{"compound": "WC-type TaN(11-20) surface", "system": "4.4 Å thick film", "method": "DFT-PBE", "DOS within ~0.2 eV of EF [states/eV per atom]": 1.048}
{"compound": "ordered Hf0.5Ti0.5Si2(001) surface", "space_group": "C2/m", "system": "19.2 Å thick film", "method": "DFT-PBEsol", "DOS within ~0.2 eV of EF [states/eV per atom]": 0.283}
{"compound": "O1 Ti1(10-10) surface", "space_group": "P-62m", "system": "15.6 Å thick film", "method": "DFT (LDA)", "DOS within ~0.2 eV of EF [states/eV per atom]": 0.431}
{"compound": "N2 Nb1 V1(11-20) surface", "space_group": "P3m1", "system": "9.2 Å thick film", "method": "DFT-PBE", "DOS within ~0.2 eV of EF [states/eV per atom]": 0.714}
{"compound": "fcc Co(111) surface", "system": "10.0 Å thick film", "method": "RPBE", "remark": "doubtful", "DOS within ~0.2 eV of EF [states/eV per atom]": 2.507}
{"compound": "Sn4Ge3", "space_group": "C2/m", "system": "(001) surface, 18.5 Å film", "method": "DFT-PBEsol", "DOS within ~0.2 eV of EF [states/eV per atom]": 0.480}
{"compound": "Pb1 Sc2", "system": "thin film exposing the (10-10) face, t ≈ 9 Å, outermost Sc atoms replaced with Y", "method": "WC", "DOS within ~0.2 eV of EF [states/eV per atom]": 1.565}
{"compound": "C1 N1 Zr2(10-10) surface", "space_group": "R-3m", "system": "4.7 Å thick film", "method": "DFT-PBE", "DOS within ~0.2 eV of EF [states/eV per atom]": 0.566}
{"compound": "Cd1 Cu2 Zr1(110) surface", "space_group": "Fm-3m", "system": "4.5 Å thick film", "method": "PW91", "DOS within ~0.2 eV of EF [states/eV per atom]": 0.845}
{"compound": "Au1 Cu1 Sn2(010) surface", "space_group": "Pnnm", "system": "7.2 Å thick film", "method": "DFT (LDA)", "DOS within ~0.2 eV of EF [states/eV per atom]": 0.523}
{"compound": "ordered Hf0.5Ti0.5C", "space_group": "R-3m", "method": "DFT-PBE", "DOS within ~0.2 eV of EF [states/eV per atom]": 0.144}
{"compound": "CaF2-type CoSi2(111) surface", "system": "12.3 Å thick film", "method": "DFT-r2SCAN", "DOS within ~0.2 eV of EF [states/eV per atom]": 0.494}
{"compound": "C2 Si1 W1(11-20) surface", "space_group": "P3m1", "system": "4.6 Å thick film", "method": "DFT-PBE", "DOS within ~0.2 eV of EF [states/eV per atom]": 0.421}
{"compound": "Si1 Ta2(100) surface", "space_group": "I4/mcm", "system": "9.2 Å thick film", "method": "PW91", "DOS within ~0.2 eV of EF [states/eV per atom]": 0.857}
{"compound": "Se6 Sn1 Ti1 Zr1", "space_group": "Cm", "method": "PBE+D3(BJ)", "DOS within ~0.2 eV of EF [states/eV per atom]": 0.218}
{"compound": "TaNiAl2", "space_group": "I-4m2", "system": "(100) surface, 7.6 Å film", "method": "DFT-PBE", "DOS within ~0.2 eV of EF [states/eV per atom]": 0.827}